First-principles data

| Formula | Case | Functional | Remark | Result |
|---|---|---|---|---|
| a free-standing (011) film of 8 cation layers cut from polar orthorhombic (Pca21) HfO2 | polar axis c, with 1 × (O added as a peroxide) on each face per 37 Å² cell | HSE06 on r2SCAN+rVV10 geometries | not checked against measurements; includes the effect of the field from its faces' net charge; the bare film is only metastable; it may have no barrier to the lower form; only metastable | energy to add oxygen from O$_2$ to the adsorbate-free film as peroxide, per added atom (negative if downhill) 0.256 eV |
| free-standing (101) slab of tetragonal (P42/nmc) Hf$_{0.5}$Zr$_{0.5}$O$_2$ with 5 cation layers | top and bottom each with 2 NH instead of O per 45 Å² cell, alternating atomic layers of Hf and Zr, (hkl) in the 3.6 × 3.6 × 5.2 Å setting | one-shot HSE06 on r2SCAN+rVV10 orbitals and geometries | not checked against measurements; the bare film is only metastable | ΔE$_{rxn}$ of the bare slab with NH$_3$, evolving H$_2$O, per O exchanged for NH (negative if exothermic) 0.937 eV |
| free-standing (112) slab of tetragonal (P42/nmc) ZrO$_2$ with 8 cation layers | Miller indices referred to a 3.6 × 3.6 × 5.2 Å cell, 2 H$_2$O adsorbed per 37 Å² surface cell on each side | r2SCAN on r2SCAN+rVV10 geometries | the same calculation in r2SCAN+rVV10 missed its lab check; the bare film is only metastable; it may have no barrier to the lower form; only metastable | E$_{ads}$ per H$_2$O on the clean slab (negative if exothermic) -1.803 eV |